4H-carborundum (space group P6$_3$mc, #186), F$_\text{C}$-O$_\text{i}$ pair, 4H polytype, charge 0, spin 1/2, on the quasi-cubic site of C, about Cs symmetry, nucleus: C with 4 Si at 1.87 to 1.89 Å, 4.54 Å from the atom with the most spin, mean of 2 alike by DD-PBE0 on HSE06 geometries (remark: probably depends on the cell's size) -> isotropic ¹³C hyperfine coupling constant 16.7 MHz, axial component b of the carbon-13 hyperfine tensor (A∥ = a + 2b) 0.43 MHz, site spin magnetisation (Voronoi-cell integration) 0.007 electrons